Computed values

Crystal, Space group, Case, Theory, Remark, Result
gas-phase oxidative addition Pt(CH3)2(cod) + HI → PtH(CH3)2(cod)I, -, "cod: 1,5-cyclooctadiene", ωB97X-D3(BJ), "a species has a lower, rearranged form; the path may end in a higher isomer of the product", reaction entropy change ΔS at 298 K and a pressure of 1 bar -150.3 J/(mol K); ZPE correction to ΔH_rxn 18.0 kJ/mol
the gas-phase ion-pair formation e⁻ + Mo(CO) → Mo⁻ + CO⁺ + e⁻, -, -, B2GP-PLYP-D3(BJ)//ωB97X-D3(BJ), not checked against measurements, thermochemical threshold Eth(0 K) 13.89 eV
fcc Au, -, "vacancy-mediated Pd diffusion on the Au sublattice, path: the lowest for long-range travel", DFT-r2SCAN, a rival form or path lies close; the same calculation in PBEsol missed its lab check, "migration volume ΔVm = ∂Em/∂P 3.2 Å^3; minimum ∂Em/∂ε_biax over orientations, (111) plane, tensile strain positive -18 meV/%; strain derivative of the migration barrier for biaxial strain in the (111) plane (tensile positive), maximum over orientations -15 meV/%; min. dE_m/dε over orientations (uniaxial stress ∥ [100], tensile ε > 0) -55 meV/%; upper limit over orientations of the slope of hopping barrier versus tensile strain, uniaxial loading along [100] 24 meV/%"
rhombohedral ZnInGaO₄, "R3m, #160", "substitutional Ca on the Zn site (CaZn), ordered model, q = 0, defect density 1e20 cm⁻³, orientational average", HSE06 (partly with r²SCAN force constants) + T-matrix and Boltzmann transport, "the same calculation in r2SCAN missed its lab check; the real, disordered material conducts heat much less well; probably a little high, from the phonon mesh", relative reduction in κph (300 K) 9.0 %; added lattice thermal resistivity Δ(1/κL) at 300 K 3.9 m K/kW